Calculated properties

| formula | symmetry | method | ΔH<sub>f</sub> [eV per atom] |
|---|---|---|---|
| IrMnRuSn | F-43m | DFT-r2SCAN | -0.3 |